DFT results

wurtzite gallium nitride (space group P6₃mc), O_N, defect charge of +1
functional: GGA-PBEsol
radial distance R of the 3 nearest Ga atoms from O: 2.03 angstrom
harmonic oxygen–gallium stretch constant for the 3 closest gallium atoms: 2.6 eV/Å²
separation between oxygen and its 4th closest neighboring gallium atom: 2.04 angstrom
k_stretch(O–Ga) for the 4th nearest Ga: 2.2 eV/Å²

α-gallium oxide (space group R3̄c)
functional: r²SCAN
radial distance R of the 2 nearest Ga atoms from O: 1.93 angstrom
harmonic oxygen–gallium stretch constant for the 2 closest gallium atoms: 6.8 eV/Å²
distance from O to each of its 3rd to 4th closest Ga neighbors: 2.07 angstrom
O–Ga stretching force constant for the 3rd to 4th nearest Ga atoms: 1.5 eV/Å²

zincblende gallium arsenide, O_As, neutral charge state, spin S = 1/2, off-site relaxation of oxygen
functional: GGA-PBEsol
remark: rough, as it relaxed to another structure than r2SCAN's; that move may be an artifact of one k-point
minimum oxygen–gallium separation within the combined coordination environment of O and its starting site: 2.10 angstrom
stretching constant k(O–Ga) for the nearest Ga among atoms neighboring O or its starting site: 2.1 eV/Å²
d(O–Ga) for the 2nd–4th closest Ga neighboring O or its starting site: 2.19 angstrom
O–Ga stretching force constant for the 2nd to 4th nearest Ga among the neighbors of O and of its initial site: 0.2 eV/Å²

indium gallium zinc oxide (space group R3m), ordered model, O site coordinated by 3 Ga and 1 Zn
functional: r²SCAN
radial distance R of the 3 nearest Ga atoms from O: 1.92 angstrom
harmonic oxygen–gallium stretch constant for the 3 closest gallium atoms: 7.7 eV/Å²
distance between O and its nearest Zn neighbour: 2.52 angstrom
spring constant for stretching between oxygen and the closest zinc atom: -0.7 eV/Å²